DFT results

CaAcCr2O8 (space group I-4m2) by DFT-HSE06 → calculated E_g 1.67 eV
rhombohedral CoHPO4·H2O (space group R-3) by DFT-HSE06 → calculated E_g 4.85 eV
tetragonal Ba5Sm8Mn4O21 (space group I4/m) by DFT-HSE06 (remark: 4f levels left out) → calculated E_g 3.17 eV
monoclinic Rh3Bi2Te2 (space group P21/c) by DFT-r2SCAN → calculated E_g 0.00 eV